Simulation summary

AlBa2NdO5 (P2_1, monoclinic) / r²SCAN / hole effective mass along the b axis 4.2 m0 / m* of holes at 16° from the a-axis 31 m0
Li4MnNbO12W2 (P1, triclinic) / r²SCAN+U / hole effective mass at 2° from [110] 6.7 m0 / hole effective mass at 6° from [1−10] 7.1 m0 / hole effective mass perpendicular to the ab plane 45 m0
CaO4Se (P2_1/c, monoclinic) / r²SCAN / a-axis hole mass mh,a 4.4 m0 / hole effective mass along the b axis 26 m0 / hole effective mass perpendicular to the ab plane 40 m0
Rb2TcBrCl5 (I4mm) / r²SCAN+rVV10 / hole effective mass in the ab plane 1.8 m0 / mh* along c 50 m0
Rb2BaMgF6 (P21/c) / r²SCAN / m* of holes at 14° from the a-axis 37 m0 / hole eff. mass (14° from ab-plane normal) 45 m0
K2UO3S (Immm) / r²SCAN / hole effective mass along the b axis 2.1 m0 / a-axis hole mass mh,a 8.3 m0 / mh* along c 43 m0
Cl2Hg (Pnma, orthorhombic) / r²SCAN+rVV10 / hole effective mass along the b axis 1.2 m0 / mh* along c 1.4 m0 / a-axis hole mass mh,a 5.0 m0
BiIrMgO6 (P-31c, trigonal) / r²SCAN / hole effective mass in the ab plane 4.8 m0 / mh* along c 6.1 m0
Rb2NpS3 (C2/m) / r²SCAN+rVV10 / effective hole mass along a direction tilted 5° from the normal to the b–c plane 5.4 m0 / hole effective mass at 5° from the c axis 22 m0
MgO24S6V3 (P1, triclinic) / r²SCAN+U / m* of holes at 5° from the a-axis 14 m0 / effective mass of holes at 5° to the ac-plane normal 43 m0
Cd[B(OH)4]2·2H2O (P2/c, monoclinic) / r²SCAN+rVV10 / hole effective mass at 4° from [101] 4.8 m0 / hole effective mass along the b axis 5.3 m0 / hole effective mass at 3° from [10−1] 9.4 m0
Au2F8Mn (P2_1/c, monoclinic) / r²SCAN+U / hole effective mass at 5° from the c axis 21 m0 / hole effective mass along the b axis 26 m0
CsGdS2 (P63/mmc) / r²SCAN+rVV10 / hole effective mass in the ab plane 1.0 m0 / mh* along c 9.7 m0
Ag2HgSiSe4 (I-42m) / r²SCAN+rVV10 / hole effective mass in the ab plane 0.60 m0 / mh* along c 25 m0
BaGaO7ScZn3 (P6_3mc, hexagonal) / r²SCAN / hole effective mass in the ab plane 2.2 m0 / mh* along c 37 m0
LuPrSe3 (Cmcm, orthorhombic) / r²SCAN+rVV10 / mh* along c 0.31 m0 / hole effective mass along the b axis 1.1 m0 / a-axis hole mass mh,a 1.2 m0